Simulation summary

We ran ωB97X-D3(BJ) on gaseous InI⁺ (doublet, cation of: indium monoiodide) (remark: the ion may have a lower form) and found that its In–I distance is 2.615 Å.